compound & system & theory & remark & initial-state contribution to the Zn 1s binding energy shift from the average over Zn atoms in the defect-free film [eV] & initial-state chemical shift of the Zn 1s XPS binding energy from the same atom's defect-free value [eV] \\
\hline
amorphous InGaZnO4 & Zn atom (bonded to 4 O; 2.98 Å from the defect) at interstitial H (charge +1; as a hydroxyl; nearest metals Ga at 2.4 Å, Zn at 2.5 Å, Zn at 2.7 Å, Zn at 2.8 Å and Ga at 3.0 Å) & r2SCAN & not checked against measurements; a learned potential made the glass; without the cell's charged background, about 0.2 eV higher per unit of positive charge; with the core hole its sign may differ & 0.15 & 0.04 \\
gallium zinc oxide (amorphous, 1 Ga per 2 Zn) & Zn atom (bonded to 4 O; 2.57 Å from the defect) at an O vacancy holding two H (charge +2; as one H on metal and a hydroxyl; the missing O was bonded to 2 Ga and 1 Zn; nearest metals Ga at 1.8 Å, Ga at 1.9 Å, Zn at 2.3 Å, Zn at 2.7 Å and Zn at 3.6 Å) & r2SCAN & not checked against measurements; a learned potential made the glass; without the cell's charged background, about 0.2 eV higher per unit of positive charge; with the core hole its sign may differ & 0.07 & 0.58 \\
indium zinc oxide (amorphous, 1 In per 3 Zn) & Zn atom (bonded to 4 O; 3.72 Å from the defect) at an O vacancy holding one H (charge +1; as H on metal; the missing O was bonded to 2 In and 2 Zn; nearest metals Zn at 1.8 Å, In at 2.2 Å, In at 2.4 Å, Zn at 2.6 Å and Zn at 3.0 Å) & r2SCAN & not checked against measurements; a learned potential made the glass; without the cell's charged background, about 0.2 eV higher per unit of positive charge; with the core hole its sign may differ & 0.22 & -0.03 \\
a-InGaZnO (In:Ga:Zn = 5:1:3) & Zn atom (neighbours O at 1.93, 2.01, 2.09 and 2.17 Å; nearest metal Zn at 2.92 Å; 2.03 Å from the defect) at an O vacancy (charge +2; the missing O was bonded to 1 In, 1 Ga and 2 Zn; nearest metals Zn at 2.0 Å, Zn at 2.3 Å, In at 2.6 Å, Ga at 2.9 Å and Ga at 3.2 Å) & r2SCAN & not checked against measurements; a learned potential made the glass; includes a lasting rearrangement of the glass; without the cell's charged background, about 0.2 eV higher per unit of positive charge; with the core hole its sign may differ & 0.68 & 0.65 \\
gallium zinc oxide (amorphous, 1 Ga per 5 Zn) & Zn atom (bonded to 3 O; to 4 O without the defect; 2.41 Å from the defect) at an O vacancy holding two H (charge +2; as one H on metal and a hydroxyl; the missing O was bonded to 2 Ga and 1 Zn; nearest metals Ga at 1.4 Å, Zn at 1.9 Å, Ga at 2.3 Å, Zn at 3.6 Å and Zn at 3.6 Å) & r2SCAN & not checked against measurements; a learned potential made the glass; includes a lasting rearrangement of the glass; without the cell's charged background, about 0.2 eV higher per unit of positive charge; with the core hole its sign may differ & 0.51 & 0.50 \\
a-InGaZnO (In:Ga:Zn = 3:1:2) & Zn atom (bonded to 4 O; 3.78 Å from the defect) at an O vacancy holding one H (charge +1; as H on metal; the missing O was bonded to 3 In and 1 Zn; nearest metals Zn at 1.7 Å, In at 2.2 Å, In at 2.5 Å, In at 2.6 Å and In at 3.4 Å) & r2SCAN & not checked against measurements; a learned potential made the glass; includes a lasting rearrangement of the glass; without the cell's charged background, about 0.2 eV higher per unit of positive charge; with the core hole its sign may differ & 0.15 & 0.14 \\
amorphous In-Ga-Zn oxide (In:Ga:Zn = 1:3:6) & Zn atom (bonded to 4 O; 3.61 Å from the defect) at an O vacancy holding one H (charge -1; as H on metal; the missing O was bonded to 1 In and 2 Zn; nearest metals Zn at 1.8 Å, In at 2.1 Å, Zn at 2.8 Å, Zn at 2.8 Å and Zn at 3.0 Å) & r2SCAN & not checked against measurements; a learned potential made the glass; it may ionize in a larger cell; metals trap two of the electrons, and in HSE06 such forms are almost never as stable as charge +1; without the cell's charged background, about 0.2 eV higher per unit of positive charge; with the core hole its sign may differ & -0.11 & 0.01 \\
a-InGaZnO (In:Ga:Zn = 2:1:3) & Zn atom (bonded to 4 O; 3.90 Å from the defect) at an O vacancy holding one H (charge -1; as H on metal; the missing O was bonded to 2 In, 1 Ga and 1 Zn; nearest metals In at 2.1 Å, Zn at 2.1 Å, Ga at 2.1 Å, In at 2.2 Å and Zn at 3.3 Å) & r2SCAN & not checked against measurements; a learned potential made the glass; metals trap two of the electrons, and in HSE06 such forms are almost never as stable as charge +1; includes a lasting rearrangement of the glass; without the cell's charged background, about 0.2 eV higher per unit of positive charge; with the core hole its sign may differ & 0.38 & -0.01 \\
a-InGaZnO (In:Ga:Zn = 1:1:4) & Zn atom (bonded to 4 O; 2.74 Å from the defect) at interstitial H (charge -1; as a hydroxyl; nearest metals Zn at 2.2 Å, Zn at 2.7 Å, In at 2.7 Å, Zn at 2.7 Å and Zn at 2.8 Å) & r2SCAN & not checked against measurements; a learned potential made the glass; it may ionize in a larger cell; metals trap two of the electrons, and in HSE06 such forms are almost never as stable as charge +1; without the cell's charged background, about 0.2 eV higher per unit of positive charge; with the core hole its sign may differ & -0.10 & -0.30 \\
a-InGaZnO (In:Ga:Zn = 5:1:6) & Zn atom (bonded to 4 O; 3.36 Å from the defect) at interstitial H (charge +1; as a hydroxyl; nearest metals Zn at 2.4 Å, Zn at 2.6 Å, In at 2.7 Å, In at 2.9 Å and Zn at 3.0 Å) & r2SCAN & not checked against measurements; a learned potential made the glass; without the cell's charged background, about 0.2 eV higher per unit of positive charge; with the core hole its sign may differ & 0.02 & 0.01 \\
a-InGaZnO (In:Ga:Zn = 2:1:2) & Zn atom (bonded to 5 O; 3.80 Å from the defect) at interstitial H (charge -1; as H on metal; nearest metals Zn at 1.8 Å, In at 1.8 Å, Zn at 3.0 Å, Ga at 3.0 Å and In at 3.0 Å) & r2SCAN & not checked against measurements; a learned potential made the glass; usually not the lowest form at this charge; includes a lasting rearrangement of the glass; without the cell's charged background, about 0.2 eV higher per unit of positive charge; with the core hole its sign may differ & -0.39 & 0.22 \\